PBEsol on r2SCAN geometries predicts that Li migration by the vacancy mechanism in Mo3Al [Pm-3n] (on Mo's site, paired with a vacancy of Mo) (remark: not checked against measurements; an upper bound; activation energies built on it missed their lab check) has a diffusion barrier along [010] of 3.41 eV, an E_m (3D), upper bound of 3.62 eV and a peak energy of the highest impurity–vacancy exchange step, measured from the most strongly bound impurity–vacancy pair of 1.77 eV.
RPBE gives diffusion of the pair of substitutional Zr and a vacancy on Al sites along the Σ3 (112)[1-10] symmetric tilt grain boundary in L12 Al3Sc (remark: not checked against measurements) a migration energy barrier in the [1-10] direction of 2.52 eV, a migration energy barrier in the [11-1] direction of 2.46 eV, a lowest activation energy for migration along the boundary minus that in the bulk of 1.44 eV and a migration barrier in the easiest direction minus the bulk's, plus the segregation energy of -0.54 eV.
r2SCAN gives Rh migration by the vacancy mechanism in Ni3Si [Pm-3m] (on Ni's site, paired with a vacancy of Ni) (remark: not checked against measurements; an upper bound; activation energies built on it missed their lab check) a migration barrier in all three dimensions of 1.16 eV and a peak energy of the highest impurity–vacancy exchange step, measured from the most strongly bound impurity–vacancy pair of 1.13 eV.
PBEsol on r2SCAN geometries predicts that Ge diffusing by the vacancy mechanism in hexagonal niobium nitride [P-6m2] (occupying the N lattice site, associated with a missing N atom) (remark: not checked against measurements; a structure wasn't relaxed in its final electronic state; activation energies built on it missed their lab check) has a migration barrier within the (001) plane of 3.55 eV, an E_m (3D), upper bound of 5.73 eV and a peak energy of the highest impurity–vacancy exchange step, measured from the most strongly bound impurity–vacancy pair of 2.92 eV.